First-principles data

[r²SCAN] Al4Ba2Ga3Zn (C222): DOS within ~0.4 eV of E_F = 0.276 states/eV per atom
[HSE06] Ag3F7Mn, (010) film, ~11 Å thick, indexed on the ordered crystal's axes: E_vac − E_CBM = 4.68 eV
[LAK] IrMnSnTi (F-43m), neutral Ir-on-Mn antisite, 32-site supercell: largest atomic spin magnetic moment = 3.683 μ_B
[PBEsol] Au2ScZn (Fm-3m), Ta incorporated on the Sc sublattice, 1 in every 8 substituted: DOS within ~0.4 eV of E_F = 0.461 states/eV per atom
[HSE06] Ag2Au6Zn3(100) surface (C2/m), slab thickness = 13.9 Å: calculated electronic band gap = 0.00 eV
[HISS] ScAu8Ga2 (C2/m), (001) surface, 19.4 Å film: DOS within ~0.2 eV of E_F = 0.216 states/eV per atom
[MS0] Ge3O16SiSr8 (P1) (remark: doubtful: it includes the strain energy of another functional's geometry): formation energy referenced to the P21/c phases of Sr2SiO4 and Sr2GeO4 = 2.528 meV per atom
[MS1] BiIn2LaTe4 (P2/m), Sn incorporated on the Bi sublattice, 1 in every 4 substituted (remark: doubtful: it includes the strain energy of another functional's geometry): ΔE_sub = -0.17 eV